DFT results

## the reaction CCO* → C2* + O* on Mo(321) precovered with 18.9 O per nm², 1.11 nm² cell
optB88-vdW//rev-vdW-DF2 results
remark: the same calculation in rev-vdW-DF2 missed its lab check on clean surfaces' barriers; the surface itself rearranges; the layer rearranges into a higher form than its reference, and a lower one may exist; an adsorbed state may be short-lived; the layer has a lower arrangement that the search missed; the barrier may be too high, as the path starts above the reactants' lowest state; counts from the reactant's rearranged layer; the top may be too high, as its layer is in a higher form than the reactant's; may include a further rebuilding of the surface
E_a of the reverse step, with the products adsorbed apart as the reference: 2.67 eV